First-principles data

| Crystal | Case | Functional | Remark | Thermodynamic charge-state transition energy (+2/+1) measured from the valence band top of 4H-SiC [eV] | Thermodynamic charge-state transition energy (+1/-1) measured from the valence band top of 4H-SiC [eV] |
|---|---|---|---|---|---|
| a Si vacancy near the interface of nitrided SiO2 on the polar faces of 4H-SiC | 3.2 Å into the 4H-SiC from interface 1, the Si face, (0001), of 4H-SiC against nitrided SiO2 | TASK | one site in one model; the defect moves or rebonds away from this site; its rebonding leaves an atom further out short of a bond; the same calculation in HSE06 missed its lab check | 0.73 | 1.34 |